Mg-doped Al24Ga12N36; HSE06 configuration-coordinate curves (equal parabolas), with PBE+U band edges corrected to HSE06; Eb (hole capture): 0.0181 eV
As-doped Ga32In4N36; HSE06 configuration-coordinate curves (equal parabolas), with PBE+U band edges corrected to HSE06; Eb (hole capture): 0.0253 eV
Cd-doped Al13Ga19In4N36; VASP (PBE+U); Eb (hole capture): 0.115 eV; emission energy: 2.42 eV
Mg-doped Al12Ga24N36; HSE06 configuration-coordinate curves (equal parabolas), with PBE+U band edges corrected to HSE06; Eb (hole capture): 0.000300 eV
Hg-doped Al11Ga22In3N36; VASP (PBE+U); Eb (hole capture): 0.256 eV; rate coefficient for radiative electron capture: 0.253 10⁻¹³ cm³/s